Calculated properties

[HSE06] cubic MgFe2 in Fd-3m, No. 227: DOS within ~0.4 eV of EF = 0.476 states/eV per atom, spin polarization ratio near the Fermi energy = -45.37 %, maximum site-projected spin moment = 2.807 μ_B
[r2SCAN] Ir4CuAl5 in P4/mmm, (110) surface, 8.4 Å film: vacuum work function = 5.04 eV